Compound, Space group, System, Method, Remark, Result
magnesium cobalt arsenide MgCoAs, Pnma, "(110)-oriented surface, 8.4 Å film", r2SCAN, doubtful, avg. NN distance r_NN 2.417 Å; z_max − z_min of the slab's atomic positions 8.376 Å; shortest nearest-neighbor distance 2.218 Å
magnesium ruthenium germanide MgRu2Ge2, P4/mbm, "Au on the Ru site (Au_Ru), 1 in 12", BEEF-vdW, -, electronic DOS in a window of about ±0.4 eV centered on the Fermi energy 0.386 states/eV per atom
Zn3SSe2, I-4m2, -, HSE06, -, volume 22.1 Å³ per atom
scandium aluminum nitride ScAl2N3, I-4m2, "Fe on the Al site (Fe_Al), 1 in 10", TASK, -, net magnetic moment of the simulation cell (spin only) 5 μB; maximum local spin moment 3.967 μB
intermetallic HfZrBi, I4mm, -, PBEsol, -, electronic DOS in a window of about ±0.2 eV centered on the Fermi energy 0.897 states/eV per atom; average Fermi velocity 3.007 10⁵ m/s; polycrystalline shear modulus in the Voigt-Reuss-Hill approximation 57.04 GPa; Young's modulus (Voigt–Reuss–Hill average) 145.7 GPa; C11 160.7 GPa; C12 102.8 GPa
dipotassium hexabromoosmate (K2OsBr6), C2/m, "(001)-oriented surface, 17.8 Å film", PBEsol, -, work function Φ 5.13 eV
Hf4IrAs, P4/mcc, "(101) surface, 4.2 Å film", r2SCAN+rVV10, -, surface energy σ 2.02 J/m²
copper mercury indium sulfide CuHg2InS4, Pmn21, "Ni on the Cu site (Ni_Cu), 1 in 4", r2SCAN, -, theoretical highest occupied to lowest unoccupied eigenvalue gap 0.000 eV
NKN (KNaNb2O6), P4/mmm, -, PBEsol, -, heat of formation -2.57 eV atom⁻¹
(110)-oriented intermetallic CoPt5 surface, P4/mmm, 7.7 Å film, r2SCAN, -, work function Φ 5.48 eV
intermetallic Mg2Pt3Ga2, R-3m, "In on the Ga site (In_Ga), 1 in 14", r2SCAN, -, unit-cell parameter a 4.344 Å; cell parameter along the c axis 21.26 Å; average bond length at the dopant site (10 nearest neighbors) 2.823 Å; relative change in mean atomic volume 0.903 %
calcium zirconium nitride CaZr5N6, C2/m, "(010)-oriented surface, 4.9 Å film", r2SCAN, -, work function Φ 2.95 eV
TaPt4Zn3, P4/mmm, -, HSE06, -, C33 261.5 GPa; C44 99.48 GPa; Poisson's ratio (Voigt–Reuss–Hill average) 0.308
Pt5Ni4Cu, P4/mmm, "(110) surface, 7.6 Å film", r2SCAN+rVV10, -, magnetization M 0.58 Bohr magnetons per atom
Cu2Ba4HgZnO8, I4/mmm, -, MACE-MPA-0 (machine-learned potential), -, compression modulus 62 GPa
(11-20)-oriented intermetallic WMo2Ru3 surface, P-6m2, 5.5 Å film, LDA, doubtful: it includes the strain energy of another functional's geometry, surface energy σ 3.35 J/m²